Computed values

Crystal, Space group, System, Method, Result, experiment
Co3Ga, P63/mmc, -, DFT-r2SCAN, formation energy -0.01 eV/atom, -
NiAs-type barium oxide, P63/mmc, -, r2SCAN0, formation energy -2.73 eV/atom, "BaO (NaCl type, Fm-3m): formation enthalpy -2.868 eV/atom (298 K)"
Ni3RhAl4, P4/mmm, "(103)-oriented surface, nonmagnetic calculation", DFT-r2SCAN, surface energy 2.02 J/m2, -
Zr3Ag4Zn2, Cccm, -, r2SCAN+rVV10, calculated band gap 0.00 eV, -
NiSbSe, P213, -, DFT-r2SCAN, formation energy -0.31 eV/atom, -
NaFe4As12, Im-3, (100) surface, DFT-r2SCAN, surface energy 0.87 J/m2, -
Zr3SnO8, P-43m, -, "an optimally tuned hybrid (PBE-based, with a spin-orbit correction)", "calculated excess of the least direct gap over the band gap, by the optimally tuned hybrid 0.04 eV", -
Pd5InAs, P4/mmm, -, DFT-r2SCAN, "resistivity at 300 K of a square wire 8 nm wide in r2SCAN, with any correction for spin-orbit coupling 40.0 μΩ cm; Drude lifetime of the electrons at 300 K in r2SCAN, with any correction for spin-orbit coupling 35.8 fs; phonon-limited resistivity at 77 K by Ziman's formula in r2SCAN, with any correction for spin-orbit coupling 2.33 μΩ cm; plasma energy in r2SCAN 3.27 eV; rise of the phonon-limited resistivity with temperature at 300 K in r2SCAN, with any correction for spin-orbit coupling 0.352 % per K; ratio of the highest to the lowest resistivity by direction in r2SCAN, with any correction for spin-orbit coupling 1.55", -